First-principles data

amorphous In-Zn-O with In:Zn = 1:3, Zn atom (bonded to 3 O; to 4 O without the defect; 1.77 Å from the defect) at an O vacancy with one H 4.1 Å away (charge -1; as H on metal; the missing O was bonded to 1 In and 3 Zn; the metals nearest to the vacant site are In at 1.4 Å, Zn at 1.8 Å, Zn at 2.1 Å, Zn at 2.7 Å and Zn at 3.3 Å)
functional: r2SCAN
remark: not checked against measurements; a learned potential made the glass; it may ionize in a larger cell; metals trap two of the electrons, and in HSE06 such forms are almost never as stable as charge +1; without the cell's charged background, about 0.2 eV higher per unit of positive charge; with the core hole its sign may differ
initial-state Zn 1s core-level binding energy shift relative to the Zn average in the defect-free film: 0.58 eV
initial-state ΔBE(Zn 1s) vs. the same atom without the defect: 0.74 eV

amorphous In-Ga-Zn oxide (In:Ga:Zn = 1:4:1), Ga atom (bonded to 5 O; 2.78 Å from the defect) at interstitial H (charge +1; as a hydroxyl; nearest metals Ga at 2.4 Å, Ga at 2.4 Å, Zn at 2.4 Å, Ga at 2.8 Å and Zn at 3.1 Å)
functional: HSE06 on r2SCAN geometries
remark: such values missed their lab check; a learned potential made the glass; the sign means little, as η is near 1
⁷¹Ga NMR quadrupolar coupling parameter C_Q: -11.1 MHz